Simulation summary

KH in Fm-3m, cubic by PET-OMAD-S (machine-learned potential) → longitudinal acoustic velocity (polycrystalline average) 4.338 km s⁻¹, polycrystalline transverse sound velocity 2.670 km s⁻¹, θ_D^el 312.9 K
ordered AlP0.25As0.25Sb0.5 in P1, triclinic, neutral Sb antisite on the P site (Sb_P), 32-atom cell by HSE06@PBE (remark: doubtful) → computed widest band gap in the vicinity of the Fermi level 1.288 eV